Simulation summary

Crystal & Symmetry & Case & Functional & Remark & Result \\
\hline
Si-N bond scission by aqueous H$_{3}$PO$_{4}$ in Si(OH)F$_{2}$-NHSiH$_{3}$ (a model cluster for Si3N4) & - & 3 further explicit waters, etchant at 1 mol/L, associative path & ωB97M-V/C-PCM//B3LYP-D4 & this method missed its lab check; ωB97M-V's Si-N barriers are far below those from measured etch rates & Gibbs energy barrier at 25 °C (largest rise from the reactants or any minimum reached first) 38.7 kJ/mol; log10 of the Eyring rate per bond in s⁻¹ (25 °C, 1 mol/L of etchant) 6.0 \\
shorted Zn$_{0.67}$Mg$_{0.33}$O thin-film capacitor (wurtzite structure, (0001) orientation) with ZrB$_{2}$(0001) electrodes terminated by boron & - & 8 cation planes thick, ordered alloy with zigzag chains of the rarer cation, AlB2-type ZrB2 strained to fit the film, abrupt single-domain model & PBEsol with a finer k-mesh on r2SCAN+rVV10 geometries & the same calculation in HSE06 missed its lab check; carriers spilled into the film in r2SCAN+rVV10, so barriers and fields reflect a pinned band edge, not the interface & electron barrier (interface that the polarization points away from) -1.17 eV; electron barrier (interface that the polarization points toward) 0.78 eV; hole barrier (interface that the polarization points away from) 2.76 eV; hole barrier (interface that the polarization points toward) 0.81 eV \\
Al2SbAs & P-4m2 & Ca on Al's site, an ordered alloy & r2SCAN+rVV10 & - & unpaired electrons (charge 0) 1; unpaired electrons (charge -1) 0.0 \\
amorphous SiO2 with 4.1 OH per nm² & - & V atom (in C3H7O2V; bonded to 2 O, and to 2 O of the surface) of the adsorbed product of the step O-H* + O-VO(OiPr)2* → (O)2VO(OiPr)* + iPrOH (earlier: VO(OiPr)3 binds at O-H and loses OiPr as iPrOH), coverage 0.69 per nm² & HSE06 ΔSCF on r2SCAN+rVV10 geometries & not checked against measurements; one small patch, and a learned potential made the glass; the surface is metastable, as it has a lower form; the product may have lower forms; less sure, as electrons probably drifted into a level that the hole pulls down; less sure for a transition metal in a compound & core-level V 2p3/2 binding-energy shift (relative to V bonded to 4 O in gaseous VO(OiPr)3) 1.28 eV \\